formula  case  theory  remark  result
amorphous GaZnO_x (Ga/Zn = 2/1)  Ga atom (bonded to 4 O; 2.42 Å from the defect) at an O vacancy with two H 3.4 and 5.8 Å away (charge +2; as one H on metal and a hydroxyl; the missing O was bonded to 2 Ga and 1 Zn; the metals nearest to the vacant site are Ga at 1.7 Å, Ga at 2.0 Å, Zn at 2.2 Å, Ga at 3.3 Å and Zn at 3.4 Å)  r²SCAN  such values missed their lab check; a learned potential made the glass; includes a lasting rearrangement of the glass  ⁷¹Ga quadrupole coupling constant (C_Q) 17.3 MHz; EFG tensor asymmetry 0.85
amorphous GaZnO_x (Ga/Zn = 1/1)  Ga atom (bonded to 4 O; 2.44 Å from the defect) at interstitial H (charge -1; as a hydroxyl; nearest metals Zn at 2.2 Å, Zn at 2.3 Å, Ga at 2.4 Å, Ga at 2.5 Å and Zn at 2.6 Å)  HSE06 on r2SCAN geometries  such values missed their lab check; a learned potential made the glass; metals trap two of the electrons; includes a lasting rearrangement of the glass  ⁷¹Ga quadrupole coupling constant (C_Q) 23.0 MHz
amorphous indium gallium zinc oxide with an atomic ratio of In:Ga:Zn = 1:4:1  Ga atom (bonded to 6 O; 3.98 Å from the defect) at an O vacancy (charge +2; the missing O was bonded to 3 Ga; nearest metals Ga at 2.4 Å, Ga at 2.8 Å, Ga at 2.9 Å, Ga at 3.2 Å and Ga at 3.3 Å)  HSE06 on r2SCAN geometries  such values missed their lab check; a learned potential made the glass; includes a lasting rearrangement of the glass  ⁷¹Ga quadrupole coupling constant (C_Q) -22.2 MHz
amorphous indium gallium zinc oxide with an atomic ratio of In:Ga:Zn = 1:2:1  Ga atom (bonded to 4 O; 2.77 Å from the defect) at interstitial H (charge +1; as a hydroxyl; nearest metals Zn at 2.2 Å, Zn at 2.6 Å, Ga at 2.7 Å, Ga at 2.8 Å and In at 2.9 Å)  LAK on r2SCAN geometries  such values missed their lab check; a learned potential made the glass  ⁷¹Ga quadrupole coupling constant (C_Q) 25.6 MHz
amorphous GaZnO_x (Ga/Zn = 5/1)  Ga atom (bonded to 4 O; 3.26 Å from the defect) at interstitial H (charge -1; as a hydroxyl; nearest metals Ga at 2.4 Å, Ga at 2.5 Å, Ga at 2.6 Å, Ga at 3.1 Å and Ga at 3.2 Å)  HSE06 on r2SCAN geometries  such values missed their lab check; a learned potential made the glass; metals trap two of the electrons; includes a lasting rearrangement of the glass  ⁷¹Ga quadrupole coupling constant (C_Q) 20.5 MHz
amorphous GaZnO_x (Ga/Zn = 1/5)  Ga atom (bonded to 4 O; 3.30 Å from the defect) at interstitial H (charge -1; as H on metal; nearest metals Zn at 1.6 Å, Zn at 1.7 Å, Zn at 2.8 Å, Zn at 3.1 Å and Zn at 3.2 Å)  HSE06 on r2SCAN geometries  such values missed their lab check; a learned potential made the glass; usually not the lowest form at this charge; includes a lasting rearrangement of the glass  ⁷¹Ga quadrupole coupling constant (C_Q) 12.8 MHz
amorphous indium gallium zinc oxide with an atomic ratio of In:Ga:Zn = 3:2:1  Ga atom (bonded to 5 O; 3.32 Å from the defect) at an O vacancy holding one H (charge -1; as H on metal; the missing O was bonded to 2 In and 1 Ga; nearest metals Ga at 1.7 Å, In at 1.8 Å, In at 2.2 Å, Ga at 3.1 Å and Ga at 3.4 Å)  LAK on r2SCAN geometries  such values missed their lab check; a learned potential made the glass; it may ionize in a larger cell; metals trap two of the electrons, and in HSE06 such forms are almost never as stable as charge +1  ⁷¹Ga quadrupole coupling constant (C_Q) 16.3 MHz
amorphous InGaO_x (In/Ga = 1/5)  Ga atom (bonded to 4 O; to 5 O without the defect; 2.53 Å from the defect) at an O vacancy (charge +2; the missing O was bonded to 3 Ga; nearest metals Ga at 1.8 Å, Ga at 2.3 Å, Ga at 2.4 Å, Ga at 2.5 Å and In at 3.5 Å)  HSE06 on r2SCAN geometries  such values missed their lab check; a learned potential made the glass  ⁷¹Ga quadrupole coupling constant (C_Q) -15.9 MHz
amorphous InGaO_x (In/Ga = 1/2)  Ga atom (bonded to 5 O; 2.62 Å from the defect) at an O vacancy with one H 3.6 Å away (charge -1; as H on metal; the missing O was bonded to 1 In and 2 Ga; the metals nearest to the vacant site are In at 1.5 Å, Ga at 1.7 Å, In at 2.5 Å, Ga at 3.0 Å and Ga at 3.3 Å)  HSE06 on r2SCAN geometries  such values missed their lab check; a learned potential made the glass; metals trap two of the electrons, and in HSE06 such forms are almost never as stable as charge +1; the sign means little, as η is near 1  ⁷¹Ga quadrupole coupling constant (C_Q) 23.2 MHz
amorphous Ga2O3  Ga atom (bonded to 6 O at 1.95 to 2.09 Å), defect-free, quenched sample 8  LAK on r2SCAN geometries  such values missed their lab check; a learned potential made the glass  ⁷¹Ga quadrupole coupling constant (C_Q) -7.3 MHz
amorphous In-Ga-Zn oxide (In:Ga:Zn = 2:3:1)  Ga atom (bonded to 5 O; 2.61 Å from the defect) at an O vacancy (charge +2; the missing O was bonded to 1 In, 1 Ga and 1 Zn; nearest metals Zn at 2.3 Å, In at 2.4 Å, Ga at 2.6 Å, In at 3.0 Å and In at 3.2 Å)  HSE06 on r2SCAN geometries  such values missed their lab check; a learned potential made the glass; includes a lasting rearrangement of the glass  ⁷¹Ga quadrupole coupling constant (C_Q) -16.3 MHz
amorphous indium gallium zinc oxide with an atomic ratio of In:Ga:Zn = 1:3:6  Ga atom (bonded to 5 O; 3.55 Å from the defect) at interstitial H (charge -1; as H on metal; nearest metals Zn at 1.6 Å, Zn at 1.8 Å, Zn at 2.6 Å, Ga at 2.9 Å and Ga at 3.4 Å)  r²SCAN  such values missed their lab check; a learned potential made the glass; usually not the lowest form at this charge; includes a lasting rearrangement of the glass; the sign means little, as η is near 1  ⁷¹Ga quadrupole coupling constant (C_Q) 11.2 MHz; EFG tensor asymmetry 0.93
amorphous InGaO_x (In/Ga = 2/1)  Ga atom (bonded to 4 O; 3.22 Å from the defect) at an O vacancy with one H 4.4 Å away (charge +1; as H on metal; the missing O was bonded to 1 In and 2 Ga; the metals nearest to the vacant site are Ga at 2.1 Å, Ga at 2.5 Å, In at 2.7 Å, In at 3.1 Å and Ga at 3.2 Å)  LAK on r2SCAN geometries  such values missed their lab check; a learned potential made the glass; the sign means little, as η is near 1  ⁷¹Ga quadrupole coupling constant (C_Q) 15.3 MHz
amorphous indium gallium zinc oxide with an atomic ratio of In:Ga:Zn = 2:1:1  Ga atom (neighbours O at 1.80, 1.83, 1.86 and 1.87 Å; nearest metal Zn at 3.13 Å; 2.27 Å from the defect) at interstitial H (charge +1; as a hydroxyl; nearest metals Ga at 2.3 Å, In at 2.6 Å, In at 2.8 Å, Ga at 3.1 Å and In at 3.2 Å)  LAK on r2SCAN geometries  such values missed their lab check; a learned potential made the glass; includes a lasting rearrangement of the glass  ⁷¹Ga quadrupole coupling constant (C_Q) 15.0 MHz; EFG tensor asymmetry 0.05
non-crystalline InGaZnO4  Ga atom (bonded to 5 O; to 4 O without the defect; 3.21 Å from the defect) at an O vacancy with one H 2.6 Å away (charge -1; as H on metal; the missing O was bonded to 1 In, 1 Ga and 1 Zn; the metals nearest to the vacant site are In at 1.5 Å, Ga at 1.6 Å, Ga at 2.6 Å, Ga at 3.5 Å and Ga at 3.6 Å)  LAK on r2SCAN geometries  such values missed their lab check; a learned potential made the glass; the structure isn't a minimum in HSE06; metals trap two of the electrons, and in HSE06 such forms are almost never as stable as charge +1  ⁷¹Ga quadrupole coupling constant (C_Q) 12.7 MHz
amorphous indium gallium zinc oxide with an atomic ratio of In:Ga:Zn = 1:1:2  Ga atom (bonded to 4 O; 3.89 Å from the defect) (the lower in coupling of 2 such) at an O vacancy holding one H (charge +1; as H on metal; the missing O was bonded to 1 In and 2 Zn; nearest metals Zn at 1.9 Å, Zn at 1.9 Å, In at 2.8 Å, Ga at 3.2 Å and Ga at 3.4 Å)  LAK on r2SCAN geometries  such values missed their lab check; a learned potential made the glass; the sign means little, as η is near 1  ⁷¹Ga quadrupole coupling constant (C_Q) -18.2 MHz